Simulation summary

r²SCAN predicts that Ga4Rh4La3 (I-43m, #217) has a d_NN(Rh–Ga) of 2.40 Å and a d_NN(La–Ga) of 3.16 Å.
r²SCAN gives InZnF3 (Pm-3m, #221) a formation enthalpy of -2.24 eV/atom.
r2SCAN+rVV10 predicts that BaSrTe2 (R-3m) has a stiffness coefficient c11 of 60.0 GPa, a stiffness coefficient c12 of 17.7 GPa, a stiffness coefficient c13 of 25.3 GPa, a stiffness coefficient c33 of 53.3 GPa, a stiffness coefficient c44 of 29.2 GPa and a stiffness coefficient c14 of 10.8 GPa.
r²SCAN gives InIr5Mg2Si2 (P4/mbm, #127) a reflectance at 450 nm of 48 %, a reflectance at 550 nm of 56 %, a reflectance at 633 nm of 58 % and a reflectance at 650 nm of 58 %.